{"compound": "Bi2Te2Se/In2Se3-tet heterobilayer", "method": "r2SCAN+rVV10 with HSE06 band edges", "remark": "this method failed a lab check: barrier for holes", "valence band offset of the bottom layer with respect to the top layer [eV]": 0.112}
{"compound": "BiITe/WSeS heterobilayer", "method": "r2SCAN+rVV10 with HSE06 band edges", "remark": "this method failed a lab check: barrier for holes", "valence band offset of the bottom layer with respect to the top layer [eV]": -0.167}
{"compound": "PbI2/BiTeCl heterobilayer", "method": "r2SCAN+rVV10 with HSE06 band edges", "remark": "this method failed a lab check: barrier for holes", "valence band offset of the bottom layer with respect to the top layer [eV]": -0.417}
{"compound": "GeBi2Te4/phosphorene heterobilayer", "method": "r2SCAN+rVV10 with HSE06 band edges", "remark": "this method failed a lab check: barrier for holes", "valence band offset of the bottom layer with respect to the top layer [eV]": -0.052}